Calculated properties

[DFT-r2SCAN] Si₂Ti₂Y (space group P3̄m1, #164): net magnetization = 0.45 μB/atom